Simulation summary

In experiments on SiC (P63mc), the static permittivity is 9.7 (6H, 298 K). DFT-r2SCAN gives 6H-SiC (P63mc) a static permittivity of 9.9.